| Crystal | Symmetry | Method | Remark | ΔE_mix vs. Cmmm VAl and Cmmm NbAl [meV per atom] |
|---|---|---|---|---|
| intermetallic Nb₂VAl₃ | C2/m | PET-OMat-S (machine-learned potential) | doubtful: the cell and its end members may not have kept one structure | 7.340 |